At the r2SCAN on HSE06 geometries level, Si on N's site next to interstitial H in beta-Si3N4 (P63/m) (charge +1, spin 1/2, on the N site with 3 Si at a mean 1.74 Å, about Cs symmetry, nucleus: N with 3 Si at 1.72 to 1.75 Å, 2.9 Å from the atom with the most spin, mean of 2 alike) (remark: this charge is never the stable one) shows a ¹⁴N nuclear quadrupole coupling constant of -2.42 MHz and a site spin magnetisation (Voronoi-cell integration) of 0.027 electrons.

According to r2SCAN on HSE06 geometries, a complex of a substitutional germanium impurity at the gallium site and a vacancy on the gallium sublattice in alpha-GaN (charge +1, spin 3/2, about C1 symmetry, nucleus: N with 3 Ga at 1.93 to 1.94 Å, with the most spin) (remark: the ground state is unsure) has a ¹⁴N nuclear quadrupole coupling constant of 4.04 MHz and a site spin magnetisation (Voronoi-cell integration) of 0.830 electrons.

At the DD-PBE0 on HSE06 geometries level, Al on N's site in wurtzite AlN (P63mc) (charge -1, spin 1/2, about Cs symmetry, nucleus: N with 4 Al at 1.85 to 1.93 Å, 3.33 Å from the atom with the most spin, mean of 2 alike) (remark: the sign means little, as η is near 1) shows a ¹⁴N nuclear quadrupole coupling constant of -0.51 MHz.

According to r2SCAN on HSE06 geometries, a substitutional zinc impurity at the silicon site in sinoite (N₂OSi₂) (charge -1, spin 1/2, about C1 symmetry, nucleus: N with 2 Si at 1.73 Å and 1 Zn at 2.03 Å, with the most spin) has a ¹⁴N nuclear quadrupole coupling constant of 4.37 MHz and a site spin magnetisation (Voronoi-cell integration) of 0.709 electrons.